Compound; Symmetry; Case; Method; Remark; Result; experiment
monoclinic MoSnSe4; Cm; neutral molybdenum vacancy (VMo), 36-atom supercell, referenced to the pure elements; rVV10; -; defect formation enthalpy ΔHf 2.13 eV; -
orthorhombic AlGaNAs(100) surface; Pmn21; 3.5 Å thick layer; HSE06; -; IP 6.03 eV; -
monoclinic Nb2Zr3N5(100) surface; C2/m; 9.2 Å thick layer; r²SCAN; -; "mean NN distance 2.113 Å; film thickness t from the outermost nuclear positions 7.968 Å; minimum nearest-neighbour distance 2.020 Å"; -
monoclinic Bi2RuNaO6(001) surface; P21/c; 4.0 Å thick layer; r²SCAN; not the ground state; IP 4.54 eV; -
Co3Si; P63/mmc; As substituting for Si, 1 in 6; optB88-vdW; doubtful: it includes the strain energy of another functional's geometry; substitution energy E_sub 1.14 eV; -
rhombohedral MoZrTi2C4; R3m; lutetium substituting for zirconium (LuZr), site fraction 1/4; r2SCAN+SOC; -; mean density of states in a window of roughly ±0.4 eV centred on EF 0.245 states/eV per atom; -
cubic Y3MgN; Pm-3m; neutral oxygen at an interstitial site (O_i), cell size N_atoms = 40; r²SCAN; -; mean density of states in a window of roughly ±0.4 eV centred on EF 0.711 states/eV per atom; -
tetragonal NiMgP; P4/nmm; calcium substituting for magnesium (CaMg), site fraction 1/16; PBEsol; -; substitution energy E_sub -0.54 eV; -
tetragonal PtK2Br4; P4/mmm; tellurium substituting for bromine (TeBr), site fraction 1/16; r2SCANh; doubtful: the result may have an error that comes from the set-up or the analysis; max. atomic spin moment ms 0.352 μ_B; -
Gd3YO6; R-3; Lu substituting for Y (site 2 of 2), 1 in 4; HSE06; -; "computed largest spacing between adjacent energy levels near the Fermi level 5.466 eV; computed energy separation between the highest filled and lowest empty states 5.466 eV; total spin moment per cell 84 μ_B; max. atomic spin moment ms 6.922 μ_B"; -
Cd4SSe3; P3m1; -; PBE0; -; "computed largest spacing between adjacent energy levels near the Fermi level 2.221 eV; computed energy separation between the highest filled and lowest empty states 2.221 eV"; -
tetragonal NpAs2(100) surface; P4/nmm; 9.8 Å thick layer; r²SCAN; doubtful: it includes the strain energy of another functional's geometry; surface energy γ 1.23 J m-2; -
monoclinic Sn2AgCu5Sb2; Pm; -; optB88-vdW; -; mean density of states in a window of roughly ±0.4 eV centred on EF 0.364 states/eV per atom; -
tetragonal AlPd2Y2(101) surface; P4/mbm; 11.7 Å thick layer; HSE06; -; mean density of states in a window of roughly ±0.2 eV centred on EF 0.504 states/eV per atom; -
α-PbO2-type TiO2(110) surface; -; 3.5 Å thick layer; PBEsol; -; conduction band minimum below the vacuum level 4.46 eV; TiO2 (phase not stated): electron affinity 4.8 eV (single crystal, (110) face, derived from measured work function minus bulk Fermi level depth, UPS and conductivity)
monoclinic Rb3As2(110) surface; C2/c; 12.6 Å thick layer; N12; doubtful: it includes the strain energy of another functional's geometry; surface energy γ 0.16 J m-2; -
tetragonal MoRb2OBr5; I4mm; tantalum substituting for molybdenum (TaMo), site fraction 1/4; WC; -; "total spin moment per cell 3 μ_B; max. atomic spin moment ms 0.828 μ_B"; -
orthorhombic AuNi2La2; Cmmm; barium substituting for lanthanum (BaLa), dopant: Ba, 8.33%; PBEsol; -; mean density of states in a window of roughly ±0.4 eV centred on EF 0.741 states/eV per atom; -
MnAu2Zn; Fm-3m; (110) surface, 4.4 Å film; PBEsol; -; "mean density of states in a window of roughly ±0.2 eV centred on EF 0.509 states/eV per atom; max. atomic spin moment ms 4.139 μ_B"; -
Na3H2I; -; (100) film, about 9 Å thick (on the ordered crystal's own axes), with Ag for the outermost Na; PBEsol; -; conduction band minimum below the vacuum level 3.48 eV; -
rhombohedral CuAg6; R-3m; neutral native copper interstitial (Cu_i), cell size N_atoms = 28; PBEsol; -; mean density of states in a window of roughly ±0.4 eV centred on EF 0.260 states/eV per atom; -
monoclinic Al2Ga3N3SbAs; Cm; -; PBEsol; doubtful; mean density of states in a window of roughly ±0.4 eV centred on EF 0.153 states/eV per atom; -
monoclinic Zr2Sc2N3(001) surface; C2/m; 5.4 Å thick layer; r2SCAN+SOC; -; mean density of states in a window of roughly ±0.2 eV centred on EF 0.787 states/eV per atom; -
NiCu8Al3; C2; -; r2SCAN+SOC; -; mean density of states in a window of roughly ±0.4 eV centred on EF 0.339 states/eV per atom; -